Computed values

When S on O's site next to Zr on Hf's site in monoclinic HfO2 (space group P21/c) (charge +1, spin 1/2, on the O site with 3 Hf at a mean 2.08 Å, about C1 symmetry, nucleus: Zr with 6 O at 2.04 to 2.23 Å and 1 S at 2.89 Å, part of the defect, 2.89 Å from the atom with the most spin) is calculated with PBEsol on HSE06 geometries (remark: this charge is never the stable one), the quadrupolar coupling constant of ⁹¹Zr is -48.2 MHz and the spin density integrated over the atom's Voronoi cell is 0.026 electrons.
We ran transition-state theory on RPBE//r2SCAN+rVV10 on the reaction O-SiH(OH)2* + H2O → O-Si(OH)3* + H2 (co-reactant's ligand exchange; following O-H* + SiH(NMe2)3 → O-SiH(NMe2)2* + HNMe2 and then O-SiH(NMe2)2* + H2O → O-SiH(NMe2)(OH)* + HNMe2 and then O-SiH(NMe2)(OH)* + H2O → O-SiH(OH)2* + HNMe2; the grafted Si is bonded to one O of the surface) on α-cristobalite SiO2(101) at a hydroxyl coverage of 4.9 nm⁻² (one OH per silanol Si) (periodic cell with a 1.63 nm² cross section) (remark: r2SCAN+rVV10 missed its lab check on barriers; a higher saddle may lie on the way) and found that its log_10 r for barrier crossing from the gas phase (r in s⁻¹ per unoccupied site, p = 1 Torr, T = 100 °C) is -15.7, its log_10 r for barrier crossing from the gas phase (r in s⁻¹ per unoccupied site, p = 1 Torr, T = 200 °C) is -11.9, its log_10 r for barrier crossing from the gas phase (r in s⁻¹ per unoccupied site, p = 1 Torr, T = 300 °C) is -9.5, its log_10 r for barrier crossing from the gas phase (r in s⁻¹ per unoccupied site, p = 1 Torr, T = 400 °C) is -7.8, its log10(k/s⁻¹) from the adsorbed state at 100 °C is -9.3 and its log10(k/s⁻¹) from the adsorbed state at 200 °C is -4.7.
When an O atom (bonded to 3 Ga; 3.95 Å from the defect) at interstitial H (charge +1; as a hydroxyl; nearest metals Zn at 2.4 Å, Zn at 2.4 Å, Zn at 2.6 Å, Ga at 2.7 Å and Zn at 2.7 Å) in amorphous GaZnO_x (Ga/Zn = 1/1) is calculated with r²SCAN (remark: such values missed their lab check; a learned potential made the glass; includes a lasting rearrangement of the glass), the ¹⁷O C_Q is 6.33 MHz and the electric-field-gradient (EFG) asymmetry η is 0.45.